r2SCAN + SOC run on Li2SiSe3 (space group Cmc21) finished: energy separation of the spin-split valence bands = 0.00 meV, spin-splitting energy ΔE (CB) = 13 meV
DFT (r2SCAN) run on Ca2Au3Ga2 (space group Cmcm) finished: worst-axis resistivity scaling figure of merit ρ_0 × λ = 28.6 ×10⁻¹⁶ Ω m²